CuBi in Pmma, orthorhombic (at the r2SCAN equilibrium geometry, lattice constants ordered b < a < c) was studied in r2SCAN+SOC + Boltzmann transport with a constant mean free path (remark: the same calculation in r2SCAN missed its lab check; without dispersion, so weakly bound layers or chains may lie too far apart; so anisotropic that a polycrystal's value can lie far from the mean), where its ordinary weak-field Hall coefficient at 295 K (negative if electron-like) (field along a) equals 2.12 ×10⁻¹⁰ m³/C, its ordinary weak-field Hall coefficient at 295 K (negative if electron-like) (field along b) equals -10.9 ×10⁻¹⁰ m³/C, its ordinary weak-field Hall coefficient at 295 K (negative if electron-like) (field along c) equals -1.05 ×10⁻¹⁰ m³/C and its ordinary weak-field Hall coefficient at 295 K (negative if electron-like) (averaged over directions) equals -3.28 ×10⁻¹⁰ m³/C.
Within r2SCAN + Boltzmann transport with a constant relaxation time, Ni13Ga9 in C2/m, monoclinic (r²SCAN geometry, b < c < a setting) (remark: this method missed its lab check on Hall coefficients for a constant mean free path) is found to have an ordinary weak-field Hall coefficient at 295 K (negative if electron-like) (averaged over directions) of -0.003 ×10⁻¹⁰ m³/C.
Within PBEsol + Boltzmann transport with a constant relaxation time, LaCu4P3 in P4/nmm, tetragonal (geometry optimized at the r²SCAN level) (remark: the same calculation in r2SCAN missed its lab check on Hall coefficients for a constant mean free path; a component's sign depends on the scattering that is assumed) is found to have an ordinary weak-field Hall coefficient at 295 K (negative if electron-like) (field along a) of 8.64 ×10⁻¹⁰ m³/C, an ordinary weak-field Hall coefficient at 295 K (negative if electron-like) (field along c) of -2.25 ×10⁻¹⁰ m³/C and an ordinary weak-field Hall coefficient at 295 K (negative if electron-like) (averaged over directions) of 5.01 ×10⁻¹⁰ m³/C.
Y2Ni12P7 in P-6, hexagonal (geometry optimized at the r²SCAN level) was studied in LAK + Boltzmann transport with a constant mean free path (remark: the same calculation in r2SCAN missed its lab check; so anisotropic that a polycrystal's value can lie far from the mean), where its ordinary weak-field Hall coefficient at 295 K (negative if electron-like) (field along a) equals 2.45 ×10⁻¹⁰ m³/C, its ordinary weak-field Hall coefficient at 295 K (negative if electron-like) (field along c) equals 10.4 ×10⁻¹⁰ m³/C and its ordinary weak-field Hall coefficient at 295 K (negative if electron-like) (averaged over directions) equals 5.09 ×10⁻¹⁰ m³/C.
Within PBEsol + Boltzmann transport with a constant relaxation time, LiSnS2 in R-3m (r2SCAN structure) (remark: the same calculation in r2SCAN missed its lab check on Hall coefficients for a constant mean free path; the lattice has imaginary phonons at 295 K in one or more functionals; the mean Hall coefficient's sign depends on the scattering that is assumed) is found to have an ordinary weak-field Hall coefficient at 295 K (negative if electron-like) (field along a) of 0.874 ×10⁻¹⁰ m³/C, an ordinary weak-field Hall coefficient at 295 K (negative if electron-like) (field along c) of -3.78 ×10⁻¹⁰ m³/C and an ordinary weak-field Hall coefficient at 295 K (negative if electron-like) (averaged over directions) of -0.678 ×10⁻¹⁰ m³/C.
B20 CoSi (geometry optimized at the r²SCAN level) was studied in LAK + Boltzmann transport with a constant mean free path (remark: the same calculation in r2SCAN missed its lab check; may not be converged), where its ordinary weak-field Hall coefficient at 295 K (negative if electron-like) equals -29.3 ×10⁻¹⁰ m³/C.
Within LAK + Boltzmann transport with a constant relaxation time, half-Heusler NiZnSb (geometry optimized at the r²SCAN level) (remark: the same calculation in r2SCAN missed its lab check on Hall coefficients for a constant mean free path) is found to have an ordinary weak-field Hall coefficient at 295 K (negative if electron-like) of 1.44 ×10⁻¹⁰ m³/C.
HfCoAs in Pnma (r2SCAN structure, axes b < a < c) was studied in HSE06 + Boltzmann transport with a constant relaxation time (remark: the same calculation in r2SCAN missed its lab check on Hall coefficients for a constant mean free path; its Fermi surface is small, so slight doping could change this greatly), where its ordinary weak-field Hall coefficient at 295 K (negative if electron-like) (field along a) equals -407 ×10⁻¹⁰ m³/C, its ordinary weak-field Hall coefficient at 295 K (negative if electron-like) (field along b) equals -5.67 ×10⁻¹⁰ m³/C, its ordinary weak-field Hall coefficient at 295 K (negative if electron-like) (field along c) equals 276 ×10⁻¹⁰ m³/C and its ordinary weak-field Hall coefficient at 295 K (negative if electron-like) (averaged over directions) equals -45.5 ×10⁻¹⁰ m³/C.
Within PBEsol + Boltzmann transport with a constant relaxation time, BaCu2P4 in Fddd, orthorhombic (r2SCAN-optimized geometry with lattice parameters a < b < c) (remark: the same calculation in r2SCAN missed its lab check on Hall coefficients for a constant mean free path) is found to have an ordinary weak-field Hall coefficient at 295 K (negative if electron-like) (field along a) of -7.24 ×10⁻¹⁰ m³/C, an ordinary weak-field Hall coefficient at 295 K (negative if electron-like) (field along b) of -5.52 ×10⁻¹⁰ m³/C, an ordinary weak-field Hall coefficient at 295 K (negative if electron-like) (field along c) of 3.12 ×10⁻¹⁰ m³/C and an ordinary weak-field Hall coefficient at 295 K (negative if electron-like) (averaged over directions) of -3.21 ×10⁻¹⁰ m³/C.
LiRhSn4 in I4/mcm (r2SCAN structure) was studied in LAK + Boltzmann transport with a constant relaxation time (remark: the same calculation in r2SCAN missed its lab check on Hall coefficients for a constant mean free path; a component's sign depends on the scattering that is assumed; may not be converged; so anisotropic that a polycrystal's value can lie far from the mean), where its ordinary weak-field Hall coefficient at 295 K (negative if electron-like) (field along a) equals 2.54 ×10⁻¹⁰ m³/C, its ordinary weak-field Hall coefficient at 295 K (negative if electron-like) (field along c) equals 11.0 ×10⁻¹⁰ m³/C and its ordinary weak-field Hall coefficient at 295 K (negative if electron-like) (averaged over directions) equals 5.35 ×10⁻¹⁰ m³/C.
Within LAK + Boltzmann transport with a constant mean free path, Ca2Pd2Cd in Immm (r2SCAN structure, axes a < b < c) (remark: the same calculation in r2SCAN missed its lab check) is found to have an ordinary weak-field Hall coefficient at 295 K (negative if electron-like) (field along a) of -0.087 ×10⁻¹⁰ m³/C, an ordinary weak-field Hall coefficient at 295 K (negative if electron-like) (field along b) of -0.208 ×10⁻¹⁰ m³/C, an ordinary weak-field Hall coefficient at 295 K (negative if electron-like) (field along c) of -0.743 ×10⁻¹⁰ m³/C and an ordinary weak-field Hall coefficient at 295 K (negative if electron-like) (averaged over directions) of -0.346 ×10⁻¹⁰ m³/C.
Zr2Be17 in R-3m (r2SCAN structure) was studied in LAK + Boltzmann transport with a constant relaxation time (remark: the same calculation in r2SCAN missed its lab check on Hall coefficients for a constant mean free path), where its ordinary weak-field Hall coefficient at 295 K (negative if electron-like) (field along a) equals 2.30 ×10⁻¹⁰ m³/C, its ordinary weak-field Hall coefficient at 295 K (negative if electron-like) (field along c) equals 1.29 ×10⁻¹⁰ m³/C and its ordinary weak-field Hall coefficient at 295 K (negative if electron-like) (averaged over directions) equals 1.97 ×10⁻¹⁰ m³/C.
LiSrGe2 in Pnma, orthorhombic (at the r2SCAN equilibrium geometry, lattice constants ordered b < a < c) was studied in HSE06 + Boltzmann transport with a constant relaxation time (remark: the same calculation in r2SCAN missed its lab check on Hall coefficients for a constant mean free path; a component's sign depends on the scattering that is assumed; so anisotropic that a polycrystal's value can lie far from the mean), where its ordinary weak-field Hall coefficient at 295 K (negative if electron-like) (field along a) equals -1.45 ×10⁻¹⁰ m³/C, its ordinary weak-field Hall coefficient at 295 K (negative if electron-like) (field along b) equals -5.43 ×10⁻¹⁰ m³/C, its ordinary weak-field Hall coefficient at 295 K (negative if electron-like) (field along c) equals 2.29 ×10⁻¹⁰ m³/C and its ordinary weak-field Hall coefficient at 295 K (negative if electron-like) (averaged over directions) equals -1.53 ×10⁻¹⁰ m³/C.
Cr3Si-type Mo3Si was studied in r2SCAN + Boltzmann transport with electron-phonon scattering (remark: this method missed its lab check on Hall coefficients for a constant mean free path), where its ordinary weak-field Hall coefficient at 295 K (negative if electron-like) equals 0.583 ×10⁻¹⁰ m³/C and its phonon-limited Hall mobility at 295 K equals 4.5 cm²/(V s).
Within r2SCAN + Boltzmann transport with a constant mean free path, Sc2Pt3Si2 in Pbam, orthorhombic (structure optimized with r2SCAN, axes chosen so that b > a > c) (remark: this method missed its lab check; the mean Hall coefficient's sign depends on the scattering that is assumed; the bands' parts of the mean Hall coefficient nearly cancel, so unequal scattering could change even its sign; so anisotropic that a polycrystal's value can lie far from the mean) is found to have an ordinary weak-field Hall coefficient at 295 K (negative if electron-like) (field along a) of 19.1 ×10⁻¹⁰ m³/C, an ordinary weak-field Hall coefficient at 295 K (negative if electron-like) (field along b) of -18.8 ×10⁻¹⁰ m³/C, an ordinary weak-field Hall coefficient at 295 K (negative if electron-like) (field along c) of -17.1 ×10⁻¹⁰ m³/C and an ordinary weak-field Hall coefficient at 295 K (negative if electron-like) (averaged over directions) of -5.56 ×10⁻¹⁰ m³/C.
SrAl2Ge2 in P-3m1, trigonal (geometry optimized at the r²SCAN level) was studied in r2SCAN+SOC + Boltzmann transport with a constant relaxation time (remark: the same calculation in r2SCAN missed its lab check on Hall coefficients for a constant mean free path; its Fermi surface is small, so slight doping could change this greatly; it has a gap, or nearly one, in some functional, so may be no metal; the mean Hall coefficient's sign depends on the scattering that is assumed; so anisotropic that a polycrystal's value can lie far from the mean), where its ordinary weak-field Hall coefficient at 295 K (negative if electron-like) (field along a) equals -7.04 ×10⁻¹⁰ m³/C, its ordinary weak-field Hall coefficient at 295 K (negative if electron-like) (field along c) equals -37.8 ×10⁻¹⁰ m³/C and its ordinary weak-field Hall coefficient at 295 K (negative if electron-like) (averaged over directions) equals -17.3 ×10⁻¹⁰ m³/C.